Computed values

LAK on r2SCAN geometries run on amorphous In-Ga-Zn oxide (In:Ga:Zn = 1:3:6), Zn atom (bonded to 4 O; 3.77 Å from the defect) at an O vacancy holding one H (charge -1; as H on metal; the missing O was bonded to 1 In, 2 Ga and 1 Zn; nearest metals Ga at 1.7 Å, Ga at 1.7 Å, Zn at 1.9 Å, In at 2.6 Å and Ga at 3.2 Å) (remark: such values missed their lab check; a learned potential made the glass; metals trap two of the electrons, and in HSE06 such forms are almost never as stable as charge +1) finished: ⁶⁷Zn quadrupole coupling constant (C_Q) = 20.2 MHz
optB88-vdW//r2SCAN+rVV10 run on amorphous HfO₂ surface bearing 6.7 OH groups per nm², reaction O-H* + PH3 → O-PH2* + H2, A = 1.19 nm² per cell (remark: not checked against measurements; one patch of a glass that a learned potential made) finished: ΔE, separated reactants → adsorbed products = -0.11 eV, overall energy change of reaction from isolated reactants to isolated products = -0.01 eV, gaseous product desorption energy = 0.10 eV
unimolecular rate theory on ωB97M-V//PBE0-D3(BJ) run on gaseous Ti(N(CH3)2)4, 10 Pa in 100 Pa of N2 (remark: this method missed its lab check on main-group rates) finished: log10 of the total unimolecular decomposition rate constant in s⁻¹ at 100 °C, one-step channels = -8.8, log10 of the total unimolecular decomposition rate constant in s⁻¹ at 200 °C, one-step channels = -4.0, log10 of the total unimolecular decomposition rate constant in s⁻¹ at 300 °C, one-step channels = -1.0, log10 of the total unimolecular decomposition rate constant in s⁻¹ at 400 °C, one-step channels = 1.2, decomposition temperature at a total one-step unimolecular rate of 0.01 s⁻¹ = 260 °C
ωB97M-V//ωB97X-D3(BJ) run on gas-phase dissociation iPr⁺ → C3H6 + H⁺, parent molecule: isopropyl radical (remark: not checked against measurements) finished: dissociation energy at 0 K = 7.75 eV
DFT-HSE06 run on germanium, substitutional Zn dopant (Zn_Ge), ground-state structure at each charge state q finished: principal value of the isotropic elastic dipole tensor, P, for q = -2 and EF = E_VBM (positive = expansive) = 1.4 eV
r2SCAN + transition-state theory with r2SCAN vibrations run on tantalum disilicide (space group P6₂22), 0.2 atomic percent excess tantalum (remark: this method missed its lab check on diffusion in compounds; a lower path may exist) finished: Ea of Si net-transport diffusivity (not tracer) at 300 °C, ∥ c = 1.74 eV, log₁₀ of the c-axis Si diffusivity for net mass transport (not the tracer diffusivity) in cm²/s at 100 °C = -26.8, log₁₀ of the c-axis Si diffusivity for net mass transport (not the tracer diffusivity) in cm²/s at 300 °C = -18.8, log₁₀ of the c-axis Si diffusivity for net mass transport (not the tracer diffusivity) in cm²/s at 400 °C = -16.5, Arrhenius pre-exponential term for net Si transport diffusivity along [001], not tracer diffusivity = 0.0003 cm²/s, c-axis diffusion activation volume of Si for net transport, not tracer diffusion = 0.38 atomic volumes
r2SCAN+rVV10 run on AlMe2Cl adsorbed on bare Mo(110), coverage 0.89 per nm², reacted: split into AlC2H6 (on Mo) and Cl (on Mo), 1 Al-Cl bond opened (remark: this method missed its lab check; counts from the monomer, though the vapour can be largely dimers; other products may be lower) finished: energy of reactive adsorption from the gas phase, negative for exothermic adsorption = -2.77 eV
ωB97M-V/SMD//B3LYP-D4 run on aqueous oxidation of the Si-Si bond of SiH(OH)-SiH2 in the ring SiH(OH)(SiH2)4 (a cluster model of amorphous silicon) by H2O2, alternative path (not the lowest found) via multi-step oxidation, 3 extra explicit waters, 1 M etchant (remark: this method missed its lab check) finished: overall free-energy barrier ΔG‡ (25 °C, largest climb from the reactants or any earlier minimum) = 87.1 kJ mol⁻¹
r2SCAN + Boltzmann transport with a constant mean free path run on lithium strontium germanide (LiSr₂Ge₃) (space group Fddd), r²SCAN geometry, a < b < c setting (remark: this method missed its lab check; its Fermi surface is small, so slight doping could change this greatly; the bands' parts of the mean Hall coefficient nearly cancel, so unequal scattering could change even its sign; so anisotropic that a polycrystal's value can lie far from the mean) finished: effective carrier density derived from the magnitude of the averaged Hall coefficient at 295 K = 0.309 ×10²² cm⁻³, μH/λ at 295 K (mean free path λ in nm) = 1.19 cm² V⁻¹ s⁻¹
r2SCAN+rVV10 run on O dangling bond (backed by two Hf) with F in place of the O near the interface of amorphous HfO2 on monolayer WSe2, depth in a-HfO₂ = 1.1 Å, relative to interface 1 (remark: one site in one model; not checked against measurements) finished: passivation reaction energy (negative if exothermic) exchanging atoms with F2 molecules and O2 molecules (Fermi level at mid-gap of monolayer WSe2) = -1.24 eV
r2SCAN+rVV10 run on Mg-doped Pbcn HfO₂ (3.12 cat.% Mg) with compensating O vacancies on 1.56% of O sites, epitaxial constraint: polar phase (001), biaxial strain -3%, orientation of lowest energy for this phase, 1 SQS, Hf₃₁MgO₆₃ finished: average Bader charge of Mg = 1.76 e, average Bader charge of Hf = 2.73 e, average Bader charge of O = -1.37 e
r2SCAN+rVV10 run on freestanding (101̄0)-oriented film of wurtzite ZnO (P63mc, 8 cation layers thick), pristine surface (remark: not checked against measurements) finished: surface energy (mean of both faces) = 1.3 J/m², energy above the bulk wurtzite phase (P63mc) = 169.2 meV per cation, absolute difference in E_vac between the top and bottom surfaces = 0.00 eV
PBEsol ΔSCF on r2SCAN+rVV10 geometries run on am-Al₂O₃ with a surface F concentration of 7.2 at./nm², N atom (bonded to 2 C and Si, and to Al of the surface) of intact adsorbed SiH3(NiPr2), coverage 0.90 × 10¹⁴ cm⁻² (remark: its lab check passed, but had no case like this; one small patch, and a learned potential made the glass; the surface is metastable, as it has a lower form; a bond of the surface opens) finished: N 1s core-level binding energy (CLBE, from the surface's pre-adsorption vacuum level, aligned to one measured peak) = 406.04 eV
transition-state theory on optB88-vdW//r2SCAN+rVV10 run on amorphous SiO₂ surface bearing 4.1 OH groups per nm², reaction O-H* + Hf(NMe2)4 → O-Hf(NMe2)3* + HNMe2 (Hf(NMe2)4 = tetrakis(dimethylamido)hafnium) at a full inhibitor layer of butanoic acid (bound by nPrCOOH + OH* → C4H7O2* + H2O; 3.4 per nm²), less one molecule per cell,, in-plane cell area 1.45 nm², pressure of the gas 10 Pa (remark: not checked against measurements; from a constrained structure, not a true saddle; one patch of a glass that a learned potential made; the slab has a lower form; the true top may be higher; with estimated vibrations) finished: log10 of the rate constant from the adsorbed state in s⁻¹ at 250 °C = 11.5
HISS run on V_O + H near the Al₂O₃/Si(001) interface, 0.2 Å into the amorphous Al2O3 from interface 1, the upper (001) face of Si against Al2O3 (remark: one site in one model; not checked against measurements) finished: hydrogen binding energy (positive when bound, relative to the free atom) for a charge-conserving reaction at q = 0 = 1.39 eV, E_bind (isolated H atom reference, EF = E_VBM(Si), > 0 if bound) = 2.69 eV, BE relative to gas-phase atomic H (EF = (EC + EV)/2 of Si, positive = favorable binding) = 1.98 eV
harmonic transition-state theory on r2SCAN+rVV10//rev-vdW-DF2 run on surface reaction RhCl(CO)₂(ads) → RhCl(CO)(ads) + CO(ads) on NH-covered Rh(111) (4.0 NH per nm²), in-plane cell area 1.01 nm² (remark: the same calculation in rev-vdW-DF2 missed its lab check on clean surfaces' barriers; the barrier may be too high, as the path starts above the reactants' lowest state; the layer rearranges into a higher form than its reference, and a lower one may exist; the saddle is mainly another motion than the bond's breaking; the slab's lower magnetic state isn't used; may be too fast, as any rise to the separated fragments isn't counted) finished: decadic logarithm of the forward rate coefficient in s⁻¹ at 200 °C = 8.4, decadic logarithm of the forward rate coefficient in s⁻¹ at 300 °C = 9.2, decadic logarithm of the forward rate coefficient in s⁻¹ at 400 °C = 9.7, log10 of the reactive sticking coefficient at 300 °C, neglecting site blocking by the layer = 0.0
DFT-r2SCAN run on O-deficient orthorhombic Pca2_1 HfO₂ with uncompensated vacancies on 6.25% of the O sites, Hf₃₂O₆₀ cell at its equilibrium lattice parameters (remark: not checked against measurements) finished: Hill-averaged bulk modulus = 202 GPa, isotropic aggregate shear modulus, (GV + GR)/2 = 113 GPa
PBE0-D3(BJ)//ωB97X-D3(BJ) run on appearance of H⁺ from gaseous ZnH₂ under electron impact (co-products: ZnH + 2 e⁻) (remark: not checked against measurements) finished: thermochemical threshold at 0 K = 16.84 eV
ωB97M-V/C-PCM//B3LYP-D4 run on aqueous-phase reaction between HF and Si(SiH₃)₄ forming SiF(SiH₃)₃ and SiH₄, 1 M undissociated species in pure water, implicit solvent only (remark: checked against only a few measurements) finished: ΔG at 25 °C = -79.9 kJ mol⁻¹
r2SCAN-D4//ωB97X-D3(BJ) run on gas-phase reaction of P(NH₂) with a free electron to produce P and the NH₂⁻ anion (remark: not checked against measurements; a ground state's spin is unsure) finished: thermochemical threshold at 0 K = 2.58 eV
r2SCAN+rVV10+SOC run on O-for-Bi substitution in a freestanding monolayer of BiOCl (remark: such values missed their lab check) finished: (-1/0) thermodynamic transition level above the valence band edge = 0.41 eV, (-1/0) thermodynamic transition level below the conduction band edge = 2.43 eV, ε(0/-1) − E_vac = -7.32 eV, (-2/-1) thermodynamic transition level above the valence band edge = 1.79 eV, (-2/-1) thermodynamic transition level below the conduction band edge = 1.05 eV, ε(-1/-2) − E_vac = -5.94 eV
DD-RSH-CAM + a hydrogenic model with r2SCAN's band mass run on zinc orthostannate (space group P4₁22), Ga on the Zn site (Ga_Zn), Wyckoff 4a site, 6-fold coordinated by O, mean neighbour distance 2.13 Å (remark: the host's gap may be too wide; this method missed its lab check) finished: (0/+1) thermodynamic transition level above the valence band edge = 4.75 eV, (0/+1) thermodynamic transition level below the conduction band edge = 0.03 eV
DD-PBE0 run on F on O's site in amorphous In-Zn oxide (In:Zn = 1:5) (remark: a learned potential made the glass; not checked against measurements; the sites that gave a value needn't be typical) finished: standard deviation over sites of the reaction energy for filling the O vacancy from ½F₂ (charge 0 when empty, +1 when filled, Fermi level at the CBM) = 0.15 eV, standard deviation over sites of the reaction energy for filling the O vacancy from ½F₂ (charge +2 when empty, +1 when filled, Fermi level at the CBM) = 0.39 eV
rev-vdW-DF2 run on CH₃C(CH₂)CH₃ on Al-terminated Al₃Ti(110) finished: longest C-C bond length in the adsorbate = 1.50 Å